tetragonal HgPbTe2 in P-4m2, No. 115 by r²SCAN+rVV10 (remark: doubtful: the gap is so narrow that the bands may be crossed or inverted) → computed Eg 0.07 eV
trigonal LaLiCdAs2 in P3m1, No. 156, biaxially strained by -0.75% in the (0001) plane by r2SCAN → V/N 23.8 Å3/atom
triclinic C6H4F8N2O6 in P-1, No. 2, biaxially strained by +1.6% in the (100) plane by HISS (remark: doubtful) → hole conductivity effective mass (directional harmonic mean) 7.580 mₑ
trigonal Ir3Si2 in P-3m1, No. 164, biaxially strained by +2% in the (0001) plane by HSE12s → DOS within ~0.2 eV of EF 0.172 states/eV per atom
orthorhombic BaCu4Se3 in Cmcm, No. 63 by PBEsol → heat of formation -0.59 eV per atom
monoclinic NaAl2S3I in Cm, No. 8 by PET-OMat-S (machine-learned potential) → V/N 27.3 Å3/atom
rhombohedral silver gallium disulfide in R-3m, No. 166 by PBEsol → computed direct gap Eg,dir 1.268 eV [experimental value: AgGaS2 (chalcopyrite, I-42d): band gap = 2.69 eV (300 K, direct)]
monoclinic Pt3Ag7 in C2/m, No. 12, biaxially strained by +1.5% in the (001) plane by r2SCAN → lattice parameter along the a axis 14.77 Å, b-axis lattice constant 4.119 Å, cell length c 5.652 Å, D_calc 13.29 g/cm^3, mean distance to the closest neighbouring atom 2.817 Å, shortest Pt–neighbor distance in the first coordination shell 2.805 Å
CdZnS2 in Pna21 by LDA (remark: doubtful: it includes the strain energy of another functional's geometry) → heat of formation -0.77 eV per atom
trigonal Sn2PtS3Se3 in P3m1, No. 156, uniaxial strain ε = +0.5% along [1-100] by TPSSh → computed Eg 0.87 eV
cubic Rb2PdH6 in Fm-3m, No. 225, biaxially strained by +1% in the (001) plane by PBEsol0 → computed direct gap Eg,dir 5.187 eV, E(ε) − E(0) 0.280 meV/atom, half-trace of the in-plane stress tensor (compression negative) 0.271 GPa
monoclinic CdHgZn2Te4 in Pm, No. 6 by evGW@r²SCAN → computed direct gap Eg,dir 1.639 eV
tetragonal CdPb4Se5 in I4/mmm, No. 139, biaxially strained by -1% in the (110) plane by HSE06 → average electron effective mass 0.20 mₑ
cubic Cr2AuSe4 in Fd-3m, No. 227, AFM ↑↑↓↓ by PBEsol → net spin moment 0.00 Bohr magnetons per atom
orthorhombic C2H6Se2 in P212121, No. 19 by r²SCAN+rVV10 (remark: doubtful) → average electron effective mass 1.24 mₑ
Ga5Al2As4Sb3 in R3m by PET-OMAD-S (machine-learned potential) (remark: without LO-TO splitting) → highest optical phonon frequency at Γ 355 cm-1
MnFe6Ge6 in P6/mmm, +2% uniaxial strain along [11-20] by N12 → net spin moment 1.07 Bohr magnetons per atom
monoclinic CdSn5Te6 in C2/m, No. 12 by MACE-MPA-0 (machine-learned potential) (remark: without LO-TO splitting) → highest optical phonon frequency at Γ 118 cm-1
Mn2Ga5 in P4/mbm, +3.6% biaxial strain in the (110) plane by PBEsol → computed Eg 0.00 eV
Tl2PBi in I-42d, +4.5% shear strain between [001] and [110] by r2SCAN → DOS within ~0.2 eV of EF 0.102 states/eV per atom, E(ε) − E(0) 4.729 meV/atom, shear component of the stress tensor 0.975 GPa
monoclinic ScBiSe3 in P21/m, No. 11 by PBEsol → lattice parameter along the a axis 6.642 Å, b-axis lattice constant 3.951 Å, cell length c 10.53 Å, D_calc 6.015 g/cm^3, mean distance to the closest neighbouring atom 2.715 Å, interaxial angle β in the conventional cell 101.2 degrees
triclinic Al4B2N2As3P in P1, No. 1, pressure: 5 GPa by evGW0@r²SCAN → computed direct gap Eg,dir 1.006 eV, median energy of optical excitations 6.078 eV
rhombohedral MgHg2ZnSe4 in R3m, No. 160 by SCAN+rVV10 → V/N 26.4 Å3/atom
trigonal TiMo3S2Te6 in P3m1, No. 156 by MS-PBEl (remark: doubtful: it includes the strain energy of another functional's geometry) → heat of formation -0.43 eV per atom